DFT results

| Compound | Symmetry | Case | Method | Remark | Result |
|---|---|---|---|---|---|
| monoclinic ordered ScPtGa1.5Al0.5 | Cm, monoclinic | (010) face, slab thickness = 4.2 Å | HSE | doubtful: it includes the strain energy of another functional's geometry | surface energy 1.63 J/m2 |
| tetragonal BeHg3Te4 (beryllium mercury telluride) | I-42m, tetragonal | - | MACE-MPA-0 (machine-learned potential) | - | volume 33.1 Å³/atom |